{"compound": "V2Mo2O11", "space_group": "#166", "system": "electron transport", "method": "r2SCAN+SOC", "remark": "The undoped crystal's own electrons and holes change the coefficient by 10 μV/K or more up to 10¹⁹ per cm³ at 900 K, and the second set's often at heavier doping and lower temperature too. Those values hang on the gap, and on giving electrons and holes the same relaxation time. r2SCAN usually makes a gap too narrow. HSE06 gives these bands a gap of 1.74 eV", "thermoelectric power (TEP) at 600 K with doping of 1e+18 per cubic centimetre [μV K⁻¹]": -670, "thermoelectric power (TEP) at 600 K with doping of 1e+19 per cubic centimetre [μV K⁻¹]": -474, "thermoelectric power (TEP) at 600 K with doping of 1e+20 per cubic centimetre [μV K⁻¹]": -287, "thermoelectric power (TEP) at 600 K with doping of 1e+21 per cubic centimetre [μV K⁻¹]": -148}